When CrNi5 (P-62m) is calculated with HISS, the calculated band gap is 0.00 eV.
We ran DFT-HSE06 on BaSr3CaO5 (Cm) (remark: doubtful: the cell and its end members may not have kept one structure) and found that its energy of mixing from Sr4CaO5 and Ba4CaO5 in the I4/m structure is 18.10 meV/atom.
When ordered ZnSe0.75Te0.25 (Cm, monoclinic) is calculated with DFT-PBEsol, the mean electron mass is 0.09 electron masses.
We ran DFT-r2SCAN on SrZn2SnGe (I4mm, tetragonal) and found that its density of states within about 0.2 eV of the Fermi level is 0.219 states/eV per atom, its Drude plasma energy (mean over directions) is 3.739 eV, its Drude plasma energy (in the basal plane) is 4.107 eV, its Drude plasma energy (along c) is 2.864 eV, its resistivity times mean free path, ρλ (mean over directions) is 28.59 10⁻¹⁶ Ω m² and its resistivity times mean free path, ρλ (in the basal plane) is 24.94 10⁻¹⁶ Ω m².